First-principles data

formula; case; theory; remark; result
gaseous VCl3(SMe); name: trichloro(methanethiolato)vanadium; CCSD(T)//ωB97X-D3(BJ); "not checked against measurements; spin-contaminated"; vertical electron detachment energy of the anion 4.00 eV
gaseous Se(tBu)2; name: bis(tert-butyl)selenium; ωB97M-V//ωB97X-D3(BJ); "not checked against measurements; spin-contaminated; the ion is at best metastable"; vertical detachment energy of the anion (weakly bound fragments) 2.08 eV
gaseous Cu(dmae)2; name: bis(2-dimethylaminoethoxo)copper; PBE0-D3(BJ)//ωB97X-D3(BJ); "not checked against measurements; the double hybrid and the other functionals disagree"; VDE (rearranged anion) 2.46 eV
gaseous MnCp(CO)2(CNMe); name: dicarbonyl(cyclopentadienyl)(methyl isocyanide)manganese; ωB97M-V//ωB97X-D3(BJ); "not checked against measurements; the ion is at best metastable"; vertical electron detachment energy of the anion 0.87 eV
gaseous CoCp(CO)(py); name: carbonyl(cyclopentadienyl)(pyridine)cobalt; r2SCAN-D4//ωB97X-D3(BJ); not checked against measurements; vertical electron detachment energy of the anion 1.11 eV
gaseous Mo(PMe3); name: (trimethylphosphine)molybdenum; ωB97M-V//ωB97X-D3(BJ); not checked against measurements; vertical detachment energy of the anion (weakly bound fragments) 0.84 eV